First-principles data

monoclinic Ba₃Se₂S (space group C2/c, #15), calculated at 300 K; r²SCAN+rVV10; cubic forces at classical thermal displacements percent of harmonic: 18; four phonon percent of heat carrying phonons scattering: 9
BaMn(CO3)F2 (space group P63/m); r²SCAN+U and HSE06; highest polar longitudinal frequency: 1543 cm-1
orthorhombic Sr₂ScAlO₅ (space group Ima2, #46), calculated at 300 K; r2SCAN; cubic forces at classical thermal displacements percent of harmonic: 15; four phonon percent of heat carrying phonons scattering: 14; tunnelling percent of conductivity: 22
LaGaTeO6 (space group P-31c); r2SCAN; rms displacement along one axis at 0 K (La): 0.035 Å; rms displacement along one axis at 0 K (Ga): 0.037 Å; rms displacement along one axis at 0 K (Te): 0.029 Å; rms displacement along one axis at 0 K (O): 0.056 Å